DFT results

MgPd₃Cu₂ [P-3m1]; r²SCAN (remark: without LO-TO splitting); maximum zone-center phonon frequency (no LO-TO splitting) 301 1/cm
GaNbF6 [Fm-3m]; HSE06 (remark: without LO-TO splitting); maximum zone-center phonon frequency (no LO-TO splitting) 683 1/cm